First-principles data

[r2SCAN + SOC] Th3P4-type La3Te4, r2SCAN-optimized geometry (remark: without dispersion, so weakly bound layers or chains may lie too far apart): ⟨vF⟩ = 2.39 ×10⁵ m/s